Calculated properties

crystal & space group & system & theory & remark & E_surf [J/m2] & expt. \\
\hline
TiNbGe4 & F222 & (110) surface, 4.4 Å film & MACE-MPA-0 (machine-learned potential) & - & 1.20 & - \\
MgLiP & P-62m, #189 & (10-10)-oriented surface, t_film = 17.0 Å & DFT (PBEsol) & doubtful: it includes the strain energy of another functional's geometry & 1.08 & - \\
monteponite (CdO) & - & (110)-oriented surface, t_film = 11.7 Å & PBE+D3 & - & 1.48 & CdO (Fm-3m): mean surface energy 0.5 J/m² (rough surface enthalpy from heat of dissolution of powder, heat of solution calorimetry) \\
AlBN2 & R3m, #160 & (11-20)-oriented surface, t_film = 8.6 Å & revPBE & doubtful: it includes the strain energy of another functional's geometry & 0.95 & - \\
ordered W0.4Mo0.6 & C2/m, #12 & (100)-oriented surface, t_film = 6.4 Å & DFT (PBE) & doubtful: it includes the strain energy of another functional's geometry & 3.18 & - \\
LiFeAs & P4/nmm & (100) surface, 5.7 Å film & DFT (PBE) & - & 1.10 & - \\
CoCu & P-6m2, #187 & (11-20)-oriented surface, t_film = 8.6 Å & PW91 & doubtful: it includes the strain energy of another functional's geometry & 1.89 & - \\
ScAl2N3 & P-3m1 & (10-10) surface, 9.1 Å film & DFT (PBEsol) & doubtful: it includes the strain energy of another functional's geometry & 1.33 & - \\
MoP2 & C2/m, #12 & (100)-oriented surface, t_film = 11.1 Å & MACE-MPA-0 (machine-learned potential) & - & 1.50 & - \\
beta-cristobalite SiO2 & I-42d, #122 & (110)-oriented surface, t_film = 5.3 Å & MACE-MPA-0 (machine-learned potential) & - & 1.23 & SiO2 (amorphous): mean surface energy 0.26 J/m² (296 K, total surface energy, anhydrous, heat of solution) \\
LaSO & Cmce, #64 & (110)-oriented surface, t_film = 10.9 Å & revPBE & doubtful: it includes the strain energy of another functional's geometry & 0.82 & - \\
HfZr2CN2 & P-3m1, #164 & (10-10)-oriented surface, t_film = 8.4 Å & r2SCAN meta-GGA & doubtful: it includes the strain energy of another functional's geometry & 2.82 & - \\